Formula  Symmetry  Case  Functional  Remark  Result  measured
PtMoSe₃Te  P3m1  -  PBE+D3(BJ)  -  DOS near EF (about ±0.4 eV) 0.330 states/eV per atom  -
chromium tin oxide Cr₃SnO₈  C2/m  at a pressure of 3 GPa  DFT-PBEsol  -  DOS near EF (about ±0.4 eV) 0.307 states/eV per atom; spin polarization P close to the Fermi level 98.44 %; largest atomic spin magnetic moment 2.032 μB  -
Zr2WMoS8  P3m1  -1.5% uniaxial strain along [1-100]  PBE+D3(BJ)  doubtful  DOS near EF (about ±0.4 eV) 0.156 states/eV per atom  -
B1 InN  -  -  BLYP  doubtful  DOS near EF (about ±0.4 eV) 0.100 states/eV per atom  -
zirconium tantalum carbide ZrTaC₂  Pmm2  (001) biaxial strain, ε = -2.25%  LAK  -  DOS near EF (about ±0.4 eV) 0.244 states/eV per atom  -
aluminum sulfide Al₆S₇  P2₁/m  at a pressure of 6 GPa  DFT-PBE  -  DOS near EF (about ±0.4 eV) 0.110 states/eV per atom  -
niobium tungsten carbide Nb₃W₃C₅  Cm  (001) biaxial strain, ε = -0.8%  DFT (r2SCAN)  -  DOS near EF (about ±0.4 eV) 0.400 states/eV per atom; strain energy 2.085 meV/atom; average in-plane normal stress (+ tensile, − compressive) -3.478 GPa  -
FeGeSi  Fmmm  (001) biaxial strain, ε = +3%  DFT-PBEsol  -  DOS near EF (about ±0.4 eV) 0.510 states/eV per atom; largest atomic spin magnetic moment 1.156 μB; strain energy 24.81 meV/atom; average in-plane normal stress (+ tensile, − compressive) 9.671 GPa  -
InB₅P₆  Amm2  -  optB88-vdW  -  DOS near EF (about ±0.4 eV) 0.083 states/eV per atom  -
Y-Fe compound YFe₂  P6₃/mmc  (0001) biaxial strain, ε = +0.75%  DFT-PBEsol  -  DOS near EF (about ±0.4 eV) 1.063 states/eV per atom; spin polarization P close to the Fermi level -14.96 %; largest atomic spin magnetic moment 1.727 μB; strain energy 1.016 meV/atom; average in-plane normal stress (+ tensile, − compressive) 1.331 GPa  unstrained YFe2 (MgCu2 type, Fd-3m): ordered moment = 1.77 μB (for Fe)
Co-Ag-Cu compound CoAgCu  P3m1  [112̄0], [0001] shear strain component = +4.5%  AM05  -  DOS near EF (about ±0.4 eV) 0.870 states/eV per atom; largest atomic spin magnetic moment 1.617 μB  -
CrTiCN  Cm  uniaxially strained by +1.2% along [010]  revPBE  -  DOS near EF (about ±0.4 eV) 0.271 states/eV per atom; largest atomic spin magnetic moment 1.920 μB  -
HfZr3W2N6  P-3m1  -  DFT (r2SCAN)  -  DOS near EF (about ±0.4 eV) 0.369 states/eV per atom  -
hafnium vanadium nitride Hf₂VN₃  P3̄m1  (112̄0) biaxial strain, ε = -1.2%  DFT-PBEsol  -  DOS near EF (about ±0.4 eV) 0.481 states/eV per atom; strain energy 4.176 meV/atom; average in-plane normal stress (+ tensile, − compressive) -5.299 GPa  -
cobalt hafnium zirconium silicide Co₆HfZr₂Si₆  C2/m  -  DFT-PBEsol  -  DOS near EF (about ±0.4 eV) 0.581 states/eV per atom  -
TiAl  Pnma  -  WC+SOC  -  DOS near EF (about ±0.4 eV) 0.711 states/eV per atom  -
Sn₂V₄C₃Ge₃  P3m1  -  DFT-PBEsol  -  DOS near EF (about ±0.4 eV) 0.827 states/eV per atom; spin polarization P close to the Fermi level 6.94 %; largest atomic spin magnetic moment 1.479 μB  -
B2 MgAg  Pm3̄m  -  WC  -  DOS near EF (about ±0.4 eV) 0.286 states/eV per atom  -
ruthenium tantalum oxide RuTa₃O₈  Cm  at a pressure of 6 GPa  rev-vdW-DF2  -  DOS near EF (about ±0.4 eV) 0.139 states/eV per atom  -
TiCoSi  Pnma  -  DFT-PBEsol  -  DOS near EF (about ±0.4 eV) 0.767 states/eV per atom  -
AlB₂Sb₃  Cmc2₁  at a pressure of 16 GPa  revTPSS  -  DOS near EF (about ±0.4 eV) 0.115 states/eV per atom  -
niobium tungsten oxide Nb₃WO₈  P2/m  -  WC  -  DOS near EF (about ±0.4 eV) 0.453 states/eV per atom  -
cobalt copper telluride CoCuTe₄  P2₁/c  +3% biaxial strain in (001), no Poisson relaxation  DFT (LDA)  -  DOS near EF (about ±0.4 eV) 0.467 states/eV per atom; strain energy 25.75 meV/atom; average in-plane normal stress (+ tensile, − compressive) 5.974 GPa  -
vanadium tungsten sulfide VWS₄  P2₁/c  at a pressure of 5 GPa  DFT (r2SCAN)  -  DOS near EF (about ±0.4 eV) 0.464 states/eV per atom; spin polarization P close to the Fermi level 69.77 %; largest atomic spin magnetic moment 2.001 μB  -